## monoclinic AlNbO<sub>4</sub>(20-1) covered by tetragonal SnO<sub>2</sub>(101)
r2SCAN+rVV10 with HSE06 band edges results
valence offset (film less substrate): -0.811 eV
conduction offset (film less substrate): -3.07 eV

## ZnCdSe (31.25% Zn)–Zn<sub>0.5</sub>Mg<sub>0.5</sub>Se<sub>0.9375</sub>Te<sub>0.0625</sub> heterointerface, coherently strained to (001)-oriented InP
HSE06 + SOC results
electron barrier from the first layer into the second: 0.782 eV
hole barrier from the first layer into the second: 0.277 eV
calculated first layer's gap: 1.56 eV
calculated second layer's gap: 2.62 eV

## Tc<sub>4</sub>N (P2/m), (11-1) facet
DFT (r2SCAN) results
surface energy: 2.23 J/m²

## Pnnm RuAs2(101) on Pnnm OsAs2(101)
r2SCAN+rVV10 with HSE06 band edges results
valence offset (film less substrate): -0.0315 eV
conduction offset (film less substrate): -0.287 eV

## Ga on SiGe(110)
DFT (r2SCAN) results
interface energy: 0.810 J/m²

## Fm-3m CaO(100) on Fm-3m TbN(100), fit 2
r2SCAN+rVV10 results
work of separation: 0.540 J/m²
shortest distance across: 2.57 Å
interface dipole: -0.607 eV

## fcc Al(111)/orthorhombic Ag<sub>2</sub>SeO<sub>4</sub>(001)
r2SCAN+rVV10 results
shortest distance across: 1.76 Å
interface dipole: -1.70 eV

## rhombohedral CdCN<sub>2</sub>(01-12) covered by TiO<sub>2</sub>(110) (P4<sub>2</sub>/mnm)
r2SCAN+rVV10 with HSE06 band edges results
valence offset (film less substrate): -1.34 eV
conduction offset (film less substrate): -1.56 eV